DFT results

compound, case, method, remark, shortest distance from C to the nearest C [Å], shortest distance from C to the nearest N [Å], shortest distance from C to the nearest Ta [Å], shortest distance from N to the nearest N [Å], shortest distance from N to the nearest Ta [Å], shortest distance from Ta to the nearest Ta [Å]
amorphous Ta60C15N25 (a-Ta60C15N25), generated by melt quenching, GGA-PBEsol, a learned potential made the glass, 2.55, 2.50, 2.01, 2.45, 1.97, 2.61